First-principles data

Cd2AlNO2 (Cmc2_1, orthorhombic) was studied in DFT (r2SCAN) (remark: doubtful), where its static dielectric constant equals 10.0.